DFT results

[r²SCAN] Cs2KCu44Ag6 (space group P-3): calculated bandgap = 0.00 eV
[r²SCAN+U] Sr17Ti14O45 (space group Pmm2): proportion of the equilibrium particle surface occupied by the dominant facet type = 62 %
[r²SCAN] Nb3V5O20 (space group P4): K0 = 41 GPa
[r²SCAN] Ga2Al4O9 (space group C2/m, No. 12): r2SCAN-calculated ε_inf = 3.21